Relaxed structures from a DFT study of these cases:
- rutile TiO2 with 1 Nd for Ti and 1 Ta for Ti in 16 formula units; lowest arrangement found, stress-free
- anatase TiO2 with 1 Nd for Ti and 1 Ta for Ti in 16 formula units; lowest arrangement found, stress-free
- α-PbO2-type TiO2 with 1 Nd for Ti and 1 Ta for Ti in 16 formula units; lowest arrangement found, stress-free

They can include metastable forms, forms that only their symmetry keeps from distorting, and reference structures, such as a clean host or a free molecule. Many lattices were held, and may come from another functional. Learned potentials proposed many of the starting structures, and made any amorphous part.

A crystal, started in the rutile structure (1 Nd, 32 O, 1 Ta and 14 Ti atoms), loosely relaxed in PBEsol with the lattice free:
48
Lattice="4.618 4.6141 6.0125 4.6136 4.6148 -6.0097 -4.659 4.6558 -6.0131" pbc="T T T"
O 0.883 8.44 -10.566
O -1.411 7.868 -9.049
O 1.435 10.664 -8.989
Ti 0.078 9.194 -8.922
Ti -2.225 6.914 -7.565
Ti 2.203 6.842 -7.546
O 0.915 8.329 -7.536
Ti 2.324 11.602 -7.45
O 1.353 6.028 -6.105
O 3.192 7.878 -6.104
Ti 4.501 9.211 -6.051
O 1.439 10.692 -6.061
O -1.413 7.883 -6.03
Ti 4.562 4.717 -5.93
O 0.848 3.671 -4.567
O -1.009 5.511 -4.58
Ti 2.242 6.954 -4.633
O 3.725 5.583 -4.545
Ta -2.328 6.956 -4.513
O 5.458 8.287 -4.505
O 0.893 8.437 -4.526
O 3.592 10.147 -4.497
Ti 2.34 11.536 -4.498
O 1.228 5.951 -3.493
O 3.184 7.864 -3.193
Ti -0.015 4.502 -3.075
O -1.42 3.251 -2.981
Ti 4.51 9.109 -3.032
O 5.97 10.645 -2.976
O 0.984 3.952 -1.531
O 3.904 5.438 -1.517
O -0.798 5.678 -1.517
Nd 2.001 6.648 -1.535
O 5.452 8.3 -1.536
O 0.776 8.559 -1.527
O 3.63 10.131 -1.532
O 1.382 1.505 -0.073
O 7.818 7.869 0
Ti 4.535 9.09 -0.018
Ti 4.649 4.674 0.087
O 3.187 7.852 0.126
O 1.229 5.945 0.428
O 3.739 5.57 1.451
Ti 2.247 6.952 1.56
O 3.215 3.268 2.972
O 6.007 6.134 3.019
Ti 4.625 4.707 3.081
O 3.672 5.577 4.488

A crystal, started in the rutile structure (1 Nd, 32 O, 1 Ta and 14 Ti atoms), loosely relaxed in PBEsol with the lattice free:
48
Lattice="4.6191 4.6131 6.0135 4.613 4.6177 -6.0123 -4.6591 4.6578 -6.0171" pbc="T T T"
O 0.882 8.379 -10.538
O 1.405 10.722 -9.046
Ti -2.307 6.946 -7.571
Ti 2.206 7.004 -7.626
O 0.862 8.484 -7.513
Ti 2.312 11.566 -7.458
O 1.2 5.995 -6.485
O 3.153 7.908 -6.177
O -3.207 6.098 -5.999
Ti 4.473 9.159 -6.035
Ti -4.57 4.632 -5.913
O 0.971 3.99 -4.517
O 3.872 5.484 -4.504
O -0.804 5.727 -4.527
Nd 1.967 6.693 -4.526
O 5.433 8.351 -4.519
O 0.736 8.602 -4.522
O 3.605 10.179 -4.522
Ti 2.381 11.587 -4.502
O -1.451 3.305 -3.088
O 5.938 10.696 -3.082
O 3.212 3.257 -2.997
Ti -0.042 4.541 -2.956
Ti 4.478 9.158 -2.986
Ti 4.603 4.702 -2.897
O 3.154 7.906 -2.868
O 1.2 6 -2.563
O 3.575 10.18 -1.553
O 0.81 3.716 -1.482
O -1.042 5.564 -1.474
O 3.708 5.618 -1.54
O 5.431 8.333 -1.548
O 0.863 8.487 -1.532
Ti 2.215 6.996 -1.423
Ti 4.579 9.155 -0.051
O 3.177 3.313 -0.046
O 1.334 6.075 0.043
O 5.977 6.177 0.034
O 3.175 7.913 0.044
O 7.837 7.869 -0.014
Ti 4.602 4.765 0.087
Ta 2.373 2.379 1.506
O 3.642 5.62 1.501
Ti 2.181 6.892 1.494
O 3.187 3.307 3.044
O 5.987 6.169 2.965
Ti 4.568 4.788 3.116
O 3.702 5.629 4.493

A crystal, started in the rutile structure (1 Nd, 32 O, 1 Ta and 14 Ti atoms), loosely relaxed in PBEsol with the lattice free:
48
Lattice="4.6505 4.6535 6.0083 4.658 4.6522 -6.0131 -4.6127 4.6143 -6.0073" pbc="T T T"
O 0.954 8.388 -10.319
O -1.325 7.823 -8.966
O 1.506 10.657 -8.948
Ti -2.217 6.948 -7.57
Ti 2.38 11.546 -7.576
Ti 2.289 7.048 -7.54
O 0.964 8.371 -7.396
Nd 4.372 4.985 -5.958
O 1.63 5.959 -5.964
O -2.983 6.144 -5.962
O 3.384 7.704 -5.965
O -1.304 7.911 -5.956
O 1.437 10.653 -5.953
O 3.202 12.335 -5.961
Ti -2.148 7.009 -4.571
Ti 2.376 11.526 -4.552
O -0.779 5.57 -4.484
Ti 2.305 7.035 -4.514
O 0.975 8.364 -4.505
O 3.772 10.117 -4.487
O 0.935 3.708 -4.437
O 5.636 8.403 -4.44
O 3.632 5.701 -3.991
Ti 0.034 4.616 -3.075
Ti 4.725 9.3 -3.076
O -1.435 3.302 -2.986
O 6.037 10.772 -2.993
Ti 4.674 4.673 -2.884
O 1.374 6.087 -2.924
O -1.334 7.819 -2.927
O 3.253 7.962 -2.925
O 1.513 10.669 -2.926
O 0.933 8.404 -1.594
O 0.969 3.745 -1.461
Ta 2.29 7.047 -1.486
O 5.594 8.369 -1.463
O -0.884 5.466 -1.413
O 3.739 5.597 -1.379
O 3.874 10.22 -1.419
Ti 0.065 4.618 -0.061
Ti 4.721 9.272 -0.062
Ti 4.624 4.751 0.07
O 1.397 6.11 0.059
O 3.227 7.941 0.058
O 3.744 5.595 1.492
Ti 2.249 7.088 1.575
Ti 4.637 4.704 2.965
O 3.627 5.7 4.1

A crystal, started in the rutile structure (1 Nd, 32 O, 1 Ta and 14 Ti atoms), loosely relaxed in PBEsol with the lattice free:
48
Lattice="4.68 4.681 6.0064 4.6873 4.6914 -6.0203 -4.5877 4.5992 -6.0146" pbc="T T T"
O 1.005 8.346 -10.508
Ti 0.241 9.344 -9.014
Ti 2.417 6.927 -7.544
O 1.032 8.387 -7.531
Ti -4.386 4.633 -6.027
Nd -0.298 4.894 -6.029
O -2.978 5.86 -6.025
O 1.62 6.133 -6.049
O -1.242 7.634 -6.019
O 3.33 7.914 -6.032
Ti 0.216 9.383 -6.037
Ti 4.593 9.376 -6.034
O 3.874 5.583 -4.562
O 5.628 8.406 -4.594
O 3.798 10.242 -4.591
Ta 2.463 6.986 -4.46
O 1.021 8.384 -4.516
O 0.922 3.729 -4.357
O -0.983 5.629 -4.052
O 3.206 3.318 -3.056
Ti 4.737 9.308 -3.1
O -1.371 3.133 -3.02
O 1.51 6.023 -3.034
O 6.034 6.135 -2.989
O 3.351 7.865 -3.004
O 6.206 10.715 -3.001
Ti -0.006 4.56 -2.94
O 3.717 10.342 -1.99
O 5.621 8.423 -1.677
Ti 2.375 2.485 -1.577
O 3.756 5.481 -1.488
Ti 7.006 7.184 -1.513
O 0.987 8.327 -1.534
O 0.945 3.724 -1.446
O -0.887 5.55 -1.449
Ti 2.283 6.8 -1.397
O 1.416 5.996 0.016
O 6.044 6.15 -0.014
O 3.184 7.66 -0.005
O 7.868 7.969 -0.012
O 3.768 5.489 1.477
Ti 2.393 6.898 1.538
Ti 7.014 7.179 1.473
Ti 2.367 2.478 1.557
O 3.202 3.305 3.031
Ti 4.773 4.797 3.017
O 6.031 6.132 2.972
O 3.866 5.582 4.546

A crystal, started in the rutile structure (NdTaTi14O32), relaxed in PBEsol with the lattice free:
{"group": "Cm", "cell": {"a": 12.024, "b": 13.166, "c": 8.866, "beta": 132.61}, "sites": [["Nd", "2a", 0.3442, 0.5, 0.9342], ["O", "2a", 0.0971, 0.5, 0.1988], ["O", "2a", 0.1023, 0.5, 0.7779], ["O", "2a", 0.11, 0, 0.1914], ["O", "2a", 0.1576, 0, 0.7984], ["O", "2a", 0.3368, 0.5, 0.1945], ["O", "2a", 0.3562, 0, 0.198], ["O", "2a", 0.3967, 0, 0.799], ["O", "2a", 0.4276, 0.5, 0.7749], ["O", "4b", 0.1007, 0.2482, 0.6997], ["O", "4b", 0.1204, 0.099, 0.4896], ["O", "4b", 0.1313, 0.1521, 0.0076], ["O", "4b", 0.1335, 0.3469, 0.0089], ["O", "4b", 0.1417, 0.4062, 0.5312], ["O", "4b", 0.1555, 0.2558, 0.3123], ["O", "4b", 0.3532, 0.2484, 0.6996], ["O", "4b", 0.3686, 0.0998, 0.4887], ["O", "4b", 0.3734, 0.4008, 0.4882], ["O", "4b", 0.3785, 0.1471, 0.001], ["O", "4b", 0.3819, 0.3324, 0.011], ["O", "4b", 0.4105, 0.2444, 0.3124], ["Ta", "2a", 0.2419, 0, 0.4858], ["Ti", "2a", 0.1228, 0.5, 0.0024], ["Ti", "2a", 0.131, 0, 0.9937], ["Ti", "2a", 0.2431, 0.5, 0.4855], ["Ti", "2a", 0.3673, 0, 0.9864], ["Ti", "2a", 0.4825, 0.5, 0.479], ["Ti", "2a", 0.4932, 0, 0.4876], ["Ti", "4b", 0.1198, 0.2499, 0.5065], ["Ti", "4b", 0.2452, 0.247, 0.006], ["Ti", "4b", 0.3684, 0.2519, 0.5028], ["Ti", "4b", 0.4964, 0.243, 0.0071]]}

A crystal, started in the rutile structure (NdTaTi14O32), relaxed in r2SCAN+rVV10 with the lattice free:
{"group": "Cm", "cell": {"a": 12.055, "b": 13.138, "c": 8.873, "beta": 132.73}, "sites": [["Nd", "2a", 0.3435, 0.5, 0.9337], ["O", "2a", 0.0961, 0.5, 0.1977], ["O", "2a", 0.1014, 0.5, 0.7767], ["O", "2a", 0.1097, 0, 0.1918], ["O", "2a", 0.1567, 0, 0.7987], ["O", "2a", 0.3367, 0.5, 0.1952], ["O", "2a", 0.3556, 0, 0.1981], ["O", "2a", 0.3962, 0, 0.7989], ["O", "2a", 0.4269, 0.5, 0.7749], ["O", "4b", 0.0995, 0.2481, 0.6991], ["O", "4b", 0.12, 0.0988, 0.4895], ["O", "4b", 0.1303, 0.1523, 0.008], ["O", "4b", 0.133, 0.3469, 0.0088], ["O", "4b", 0.1412, 0.4061, 0.5308], ["O", "4b", 0.1551, 0.2559, 0.313], ["O", "4b", 0.3526, 0.2484, 0.6997], ["O", "4b", 0.3678, 0.1002, 0.4885], ["O", "4b", 0.3724, 0.4009, 0.4874], ["O", "4b", 0.3776, 0.1472, 0.0008], ["O", "4b", 0.3817, 0.332, 0.0115], ["O", "4b", 0.41, 0.2443, 0.3125], ["Ta", "2a", 0.2427, 0, 0.485], ["Ti", "2a", 0.1218, 0.5, 0.0011], ["Ti", "2a", 0.1303, 0, 0.9929], ["Ti", "2a", 0.2451, 0.5, 0.4846], ["Ti", "2a", 0.3671, 0, 0.9859], ["Ti", "2a", 0.4841, 0.5, 0.4784], ["Ti", "2a", 0.4943, 0, 0.4867], ["Ti", "4b", 0.1208, 0.2503, 0.5045], ["Ti", "4b", 0.247, 0.2464, 0.0065], ["Ti", "4b", 0.3723, 0.2519, 0.5066], ["Ti", "4b", 0.4988, 0.2434, 0.0088]]}

A crystal, started in the rutile structure (NdTaTi14O32), relaxed in LDA with the lattice free:
{"group": "Cm", "cell": {"a": 11.92, "b": 13.03, "c": 8.79, "beta": 132.63}, "sites": [["Nd", "2a", 0.3412, 0.5, 0.93], ["O", "2a", 0.0949, 0.5, 0.1973], ["O", "2a", 0.099, 0.5, 0.7752], ["O", "2a", 0.1074, 0, 0.1896], ["O", "2a", 0.1551, 0, 0.7965], ["O", "2a", 0.3367, 0.5, 0.1938], ["O", "2a", 0.3549, 0, 0.1974], ["O", "2a", 0.3954, 0, 0.798], ["O", "2a", 0.4267, 0.5, 0.7729], ["O", "4b", 0.0993, 0.2481, 0.6999], ["O", "4b", 0.1192, 0.0992, 0.4898], ["O", "4b", 0.1291, 0.1524, 0.0086], ["O", "4b", 0.1331, 0.347, 0.0098], ["O", "4b", 0.1422, 0.4061, 0.5331], ["O", "4b", 0.1544, 0.256, 0.3131], ["O", "4b", 0.3523, 0.2483, 0.6998], ["O", "4b", 0.3674, 0.1004, 0.4871], ["O", "4b", 0.3716, 0.4007, 0.4862], ["O", "4b", 0.3768, 0.1475, 0.0005], ["O", "4b", 0.3817, 0.3327, 0.0124], ["O", "4b", 0.4102, 0.2439, 0.313], ["Ta", "2a", 0.2421, 0, 0.4849], ["Ti", "2a", 0.1223, 0.5, 0.0034], ["Ti", "2a", 0.1309, 0, 0.9944], ["Ti", "2a", 0.2451, 0.5, 0.4855], ["Ti", "2a", 0.3668, 0, 0.9858], ["Ti", "2a", 0.4846, 0.5, 0.479], ["Ti", "2a", 0.4942, 0, 0.4877], ["Ti", "4b", 0.0009, 0.2557, 0.0083], ["Ti", "4b", 0.1241, 0.2506, 0.5071], ["Ti", "4b", 0.2498, 0.246, 0.0074], ["Ti", "4b", 0.3734, 0.2521, 0.5045]]}

A crystal, started in the columbite structure (NdTaTi14O32), loosely relaxed in PBEsol with the lattice free:
{"group": "C2", "cell": {"a": 9.259, "b": 11.072, "c": 9.875, "beta": 90.98}, "sites": [["Nd", "2b", 0, 0.6095, 0.5], ["O", "4c", 0.1106, 0.4403, 0.9232], ["O", "4c", 0.1111, 0.0549, 0.6686], ["O", "4c", 0.1113, 0.0576, 0.1643], ["O", "4c", 0.1124, 0.94, 0.9116], ["O", "4c", 0.1143, 0.9418, 0.4163], ["O", "4c", 0.1162, 0.5628, 0.1633], ["O", "4c", 0.1188, 0.3108, 0.6654], ["O", "4c", 0.1207, 0.4356, 0.407], ["O", "4c", 0.1249, 0.7995, 0.6541], ["O", "4c", 0.1259, 0.5493, 0.6907], ["O", "4c", 0.1311, 0.1938, 0.9217], ["O", "4c", 0.1349, 0.6914, 0.9162], ["O", "4c", 0.1396, 0.1881, 0.4146], ["O", "4c", 0.1407, 0.8122, 0.1601], ["O", "4c", 0.1413, 0.3104, 0.1653], ["O", "4c", 0.1673, 0.7075, 0.3924], ["Ta", "2b", 0, 0.0871, 0.5], ["Ti", "2a", 0, 0.0864, 0], ["Ti", "2a", 0, 0.5902, 0], ["Ti", "4c", 0.0015, 0.9034, 0.2474], ["Ti", "4c", 0.0019, 0.4118, 0.2466], ["Ti", "4c", 0.2428, 0.1626, 0.7615], ["Ti", "4c", 0.244, 0.3386, 0.5049], ["Ti", "4c", 0.2458, 0.3411, 0.0034], ["Ti", "4c", 0.2495, 0.6604, 0.7582]]}

A crystal, started in the columbite structure (NdTaTi14O32), loosely relaxed in PBEsol with the lattice free:
{"group": "C2", "cell": {"a": 9.252, "b": 11.072, "c": 9.881, "beta": 91.04}, "sites": [["Nd", "2a", 0, 0.1087, 0], ["O", "4c", 0.1089, 0.5541, 0.1671], ["O", "4c", 0.1103, 0.9404, 0.4232], ["O", "4c", 0.1106, 0.5572, 0.6648], ["O", "4c", 0.1132, 0.4396, 0.4109], ["O", "4c", 0.1151, 0.4404, 0.9157], ["O", "4c", 0.1192, 0.062, 0.6644], ["O", "4c", 0.1195, 0.9342, 0.9086], ["O", "4c", 0.1203, 0.8078, 0.1688], ["O", "4c", 0.1259, 0.0485, 0.1914], ["O", "4c", 0.1268, 0.2984, 0.1519], ["O", "4c", 0.1315, 0.6928, 0.4222], ["O", "4c", 0.137, 0.1928, 0.4136], ["O", "4c", 0.1375, 0.6847, 0.917], ["O", "4c", 0.1386, 0.313, 0.6579], ["O", "4c", 0.1406, 0.8096, 0.6661], ["O", "4c", 0.1654, 0.2074, 0.8908], ["Ta", "2b", 0, 0.0904, 0.5], ["Ti", "2a", 0, 0.5848, 0], ["Ti", "2b", 0, 0.5851, 0.5], ["Ti", "4c", 0.0037, 0.9101, 0.7505], ["Ti", "4c", 0.0038, 0.4041, 0.751], ["Ti", "4c", 0.2322, 0.6618, 0.2563], ["Ti", "4c", 0.2428, 0.6596, 0.7518], ["Ti", "4c", 0.2473, 0.8368, 0.005], ["Ti", "4c", 0.2483, 0.8403, 0.5041]]}

A crystal, started in the columbite structure (1 Nd, 32 O, 1 Ta and 14 Ti atoms), loosely relaxed in PBEsol with the lattice free:
48
Lattice="4.6348 5.5445 -0.0323 4.6158 -5.5287 -0.0381 0.0761 -0.0051 -9.8848" pbc="T T T"
O 8.182 -0.53 -9.681
O 3.491 -0.664 -9.495
O 3.398 2.171 -9.486
O 3.539 -3.313 -9.279
Ti 6.943 -1.687 -8.804
Ti 4.759 -4.532 -8.719
Ti 2.399 -1.829 -8.64
Ti 4.595 1.011 -8.572
O 5.951 -3.409 -7.852
O 1.08 -0.654 -7.84
O 5.708 -0.695 -7.8
O 5.92 2.091 -7.816
O 8.261 0.656 -7.078
O 3.399 3.417 -7.101
O 3.397 -2.101 -6.966
O 3.579 0.637 -6.974
Ti 4.667 -1.005 -6.192
Ti 2.359 1.829 -6.202
Ti 6.998 1.763 -6.219
Ta 4.668 4.556 -6.236
O 5.985 3.429 -5.457
O 1.134 0.626 -5.406
O 5.74 0.66 -5.391
O 5.938 -2.101 -5.339
O 3.436 -3.459 -4.587
O 3.663 -0.662 -4.569
O 8.243 -0.675 -4.64
O 3.396 2.134 -4.606
Ti 4.775 -4.504 -3.792
Ti 4.643 1.009 -3.798
Ti 2.41 -1.793 -3.744
Ti 6.942 -1.725 -3.694
O 5.805 2.239 -3.175
O 5.971 -3.345 -2.934
O 1.231 -0.664 -2.921
O 5.8 -0.524 -2.784
O 8.523 0.517 -2.35
O 3.445 -2.05 -2.172
O 3.623 0.718 -2.087
O 3.414 3.434 -2.09
Nd 6.926 1.565 -1.298
Ti 4.728 4.567 -1.346
Ti 4.544 -0.933 -1.201
Ti 2.372 1.811 -1.241
O 5.861 -2.101 -0.464
O 1.068 0.713 -0.422
O 5.845 3.498 -0.359
O 5.409 0.476 -0.178

A crystal, started in the columbite structure (1 Nd, 32 O, 1 Ta and 14 Ti atoms), loosely relaxed in PBEsol with the lattice free:
48
Lattice="4.6211 5.5324 0.0457 4.6335 -5.5427 0.0293 -0.081 -0.0147 -9.8745" pbc="T T T"
O 2.96 -3.287 -9.661
O 8.06 -0.744 -9.503
O 3.474 -0.672 -9.445
O 3.255 2.04 -9.436
Ti 2.114 -1.79 -8.782
Nd 4.603 -4.338 -8.678
Ti 4.489 0.92 -8.634
Ti 6.94 -1.802 -8.489
O 5.632 -0.665 -7.754
O 5.788 2.063 -7.767
O 1.044 -0.729 -7.724
O 6.097 -3.254 -7.517
O 3.38 -2.23 -7.096
O 3.551 0.597 -6.961
O 3.445 3.444 -6.937
O 8.058 0.534 -6.744
Ti 4.586 -1.056 -6.167
Ti 2.369 1.763 -6.064
Ta 6.839 1.819 -6.104
Ti 4.595 4.576 -6.085
O 5.598 0.623 -5.276
O 1.022 0.695 -5.308
O 5.883 3.438 -5.275
O 5.857 -2.068 -5.241
O 3.339 -3.411 -4.515
O 3.53 -0.662 -4.547
O 8.169 -0.661 -4.415
O 3.362 2.138 -4.447
Ti 4.628 -4.539 -3.664
Ti 6.902 -1.763 -3.653
Ti 2.294 -1.746 -3.649
Ti 4.55 0.95 -3.627
O 0.987 -0.649 -2.953
O 5.812 2.132 -2.884
O 5.85 -3.421 -2.829
O 5.639 -0.668 -2.778
O 3.316 -2.071 -2.08
O 3.564 0.64 -2.056
O 3.284 3.434 -2.053
O 8.157 0.685 -2.013
Ti 2.318 1.792 -1.253
Ti 6.802 1.753 -1.266
Ti 4.533 4.567 -1.262
Ti 4.631 -1.061 -1.166
O 1.187 0.525 -0.663
O 5.611 0.587 -0.381
O 5.711 3.434 -0.408
O 5.777 -2.251 -0.225

A crystal, started in the columbite structure (1 Nd, 32 O, 1 Ta and 14 Ti atoms), loosely relaxed in PBEsol with the lattice free:
48
Lattice="4.6379 5.5511 0.0385 4.6136 -5.531 0.0509 -0.0966 0.0112 -9.872" pbc="T T T"
O 3.253 -3.463 -9.454
O 3.454 -0.689 -9.418
O 8.141 -0.611 -9.396
O 3.235 2.124 -9.422
Ti 2.077 -1.754 -8.673
Ti 6.934 -1.748 -8.575
Ti 4.539 1.005 -8.628
Ti 4.511 -4.494 -8.517
O 5.74 -0.509 -8.013
O 0.922 -0.593 -7.782
O 5.661 2.133 -7.757
O 5.7 -3.285 -7.585
O 2.988 -2.277 -7.175
O 3.458 0.739 -7.035
O 8.115 0.681 -6.893
O 3.284 3.504 -6.943
Nd 4.598 -1.207 -6.178
Ti 6.838 1.84 -6.153
Ti 2.282 1.803 -6.114
Ti 4.57 4.576 -6.077
O 1.02 0.647 -5.312
O 5.702 0.702 -5.186
O 5.846 3.481 -5.243
O 6.087 -2.292 -5.005
O 3.397 -3.322 -4.6
O 3.463 2.119 -4.473
O 8.193 -0.598 -4.407
O 3.444 -0.559 -4.269
Ti 4.619 -4.474 -3.661
Ti 2.263 -1.79 -3.624
Ta 4.626 0.958 -3.555
Ti 7.009 -1.773 -3.531
O 5.669 -0.68 -2.765
O 1.027 -0.643 -2.832
O 5.937 2.131 -2.776
O 5.887 -3.468 -2.722
O 3.368 -2.115 -2.01
O 8.204 0.675 -2.008
O 3.423 3.398 -1.981
O 3.562 0.654 -1.916
Ti 4.627 4.586 -1.201
Ti 4.591 -1.041 -1.104
Ti 2.258 1.791 -1.126
Ti 6.969 1.77 -1.116
O 5.659 0.673 -0.417
O 5.859 3.409 -0.387
O 5.888 -2.129 -0.321
O 1.051 0.652 -0.31

A crystal, started in the columbite structure (1 Nd, 32 O, 1 Ta and 14 Ti atoms), relaxed in PBEsol with the lattice free:
48
Lattice="4.6353 5.5201 0.0441 4.5939 -5.4859 0.089 -0.1434 0.04 -9.8814" pbc="T T T"
O 3.13 2.115 -9.672
O 3.165 -3.355 -9.41
O 7.98 -0.624 -9.374
O 3.44 -0.514 -9.387
Ti 6.638 -1.744 -8.675
Ti 4.442 -4.489 -8.581
Ti 2.235 -1.719 -8.605
Ta 4.347 1.239 -8.461
O 1.029 -0.514 -8.013
O 5.526 -0.535 -7.76
O 5.589 -3.343 -7.716
O 5.747 2.264 -7.574
O 3.243 2.925 -7.483
O 8.02 0.726 -6.965
O 3.275 -2.045 -6.94
O 3.427 0.563 -6.884
Ti 2.088 1.803 -6.158
Nd 4.449 4.26 -6.154
Ti 4.528 -0.967 -6.096
Ti 6.957 1.838 -5.953
O 5.942 -2.009 -5.345
O 1.023 0.68 -5.259
O 5.635 0.689 -5.26
O 6.088 3.319 -5.037
O 3.4 2.229 -4.648
O 3.591 -0.609 -4.461
O 3.444 -3.376 -4.439
O 8.004 -0.49 -4.175
Ti 4.621 1.08 -3.677
Ti 2.354 -1.734 -3.573
Ti 4.535 -4.558 -3.544
Ti 6.866 -1.741 -3.537
O 5.826 -3.36 -2.821
O 1.026 -0.656 -2.81
O 5.61 -0.589 -2.759
O 5.873 2.103 -2.733
O 3.524 0.659 -2.094
O 3.336 3.416 -2.072
O 3.351 -2.081 -1.925
O 8.157 0.698 -1.866
Ti 2.2 1.739 -1.321
Ti 4.555 -0.881 -1.188
Ti 4.593 4.505 -1.157
Ti 6.892 1.812 -1.088
O 0.985 0.649 -0.462
O 5.79 -2.075 -0.371
O 5.858 3.426 -0.28
O 5.609 0.745 -0.226

A crystal, started in the columbite structure (1 Nd, 32 O, 1 Ta and 14 Ti atoms), loosely relaxed in r2SCAN+rVV10 with the lattice free:
48
Lattice="4.6303 5.5226 0.0441 4.594 -5.4925 0.0841 -0.1378 0.0355 -9.8967" pbc="T T T"
O 3.14 2.113 -9.687
O 3.174 -3.359 -9.43
O 7.981 -0.631 -9.395
O 3.442 -0.521 -9.409
Ti 6.64 -1.752 -8.69
Ti 4.443 -4.502 -8.605
Ti 2.236 -1.721 -8.62
Ta 4.354 1.23 -8.483
O 1.04 -0.517 -8.021
O 5.532 -0.542 -7.771
O 5.587 -3.354 -7.736
O 5.743 2.259 -7.593
O 3.235 2.93 -7.491
O 3.279 -2.052 -6.951
O 8.014 0.721 -6.983
O 3.428 0.562 -6.907
Ti 2.085 1.799 -6.171
Nd 4.446 4.258 -6.158
Ti 4.529 -0.965 -6.108
Ti 6.962 1.835 -5.968
O 5.937 -2.018 -5.358
O 1.031 0.678 -5.263
O 5.636 0.685 -5.271
O 6.085 3.31 -5.041
O 3.402 2.23 -4.654
O 3.455 -3.376 -4.453
O 3.588 -0.607 -4.472
O 7.993 -0.487 -4.185
Ti 4.619 1.078 -3.688
Ti 4.535 -4.563 -3.553
Ti 2.354 -1.737 -3.581
Ti 6.861 -1.744 -3.545
O 5.824 -3.365 -2.826
O 1.029 -0.656 -2.815
O 5.611 -0.592 -2.763
O 5.869 2.103 -2.737
O 3.52 0.653 -2.1
O 3.335 3.411 -2.076
O 3.354 -2.089 -1.934
O 8.152 0.691 -1.874
Ti 2.205 1.737 -1.323
Ti 4.557 -0.889 -1.19
Ti 4.59 4.504 -1.16
Ti 6.891 1.809 -1.095
O 0.991 0.644 -0.462
O 5.784 -2.085 -0.372
O 5.849 3.419 -0.28
O 5.612 0.734 -0.229

A crystal, started in the columbite structure (1 Nd, 32 O, 1 Ta and 14 Ti atoms), loosely relaxed in LDA with the lattice free:
48
Lattice="4.5964 5.4559 0.0479 4.5643 -5.4295 0.0919 -0.1507 0.0391 -9.8105" pbc="T T T"
O 3.093 2.094 -9.611
O 3.136 -3.321 -9.338
O 7.913 -0.62 -9.294
O 3.407 -0.508 -9.311
Ti 6.576 -1.739 -8.61
Ti 4.402 -4.455 -8.517
Ti 2.212 -1.714 -8.532
Ta 4.306 1.224 -8.398
O 1.016 -0.502 -7.95
O 5.541 -3.298 -7.653
O 5.475 -0.525 -7.703
O 5.704 2.239 -7.503
O 3.219 2.873 -7.442
O 3.247 -2.031 -6.883
O 7.952 0.703 -6.908
O 3.391 0.545 -6.825
Ti 2.064 1.772 -6.126
Nd 4.403 4.199 -6.103
Ti 4.501 -0.956 -6.045
Ti 6.91 1.82 -5.9
O 5.906 -1.989 -5.306
O 1.008 0.662 -5.216
O 5.586 0.671 -5.225
O 6.033 3.277 -4.986
O 3.368 2.205 -4.622
O 3.424 -3.325 -4.402
O 3.565 -0.596 -4.423
O 7.938 -0.48 -4.139
Ti 4.581 1.067 -3.654
Ti 4.5 -4.521 -3.516
Ti 2.341 -1.719 -3.537
Ti 6.804 -1.736 -3.511
O 5.78 -3.321 -2.802
O 1.017 -0.645 -2.784
O 5.565 -0.58 -2.741
O 5.831 2.081 -2.706
O 3.496 0.647 -2.08
O 3.304 3.37 -2.061
O 3.324 -2.063 -1.899
O 8.097 0.675 -1.84
Ti 2.178 1.724 -1.315
Ti 4.525 -0.857 -1.171
Ti 6.845 1.795 -1.079
Ti 4.554 4.45 -1.143
O 0.973 0.635 -0.458
O 5.748 -2.06 -0.37
O 5.806 3.377 -0.259
O 5.562 0.728 -0.228
